Compound & Space group & Method & Result \\
\hline
C7H4AsF7N4S3 & P-1 & r2SCAN+rVV10 & electron DOS mass m_de 4.8 mₑ; conduction-band effective DOS at 300 K 2.6e+20 cm⁻³; energy difference between the first and second conduction bands 0.02 eV; hole effective mass 4.9 mₑ; effective hole mass for density of states calculations 4.5 mₑ; effective valence band density of states (300 K) 2.4e+20 cm⁻³ \\
triclinic Os₂NBr₈ & P1̄, no. 2 & r2SCAN+rVV10 & energy above hull (E_hull) 1 meV/atom; cohesive energy 3.28 eV atom⁻¹; D_calc 5.83 g/cm³; formation enthalpy with spin-orbit coupling -0.205 eV atom⁻¹ \\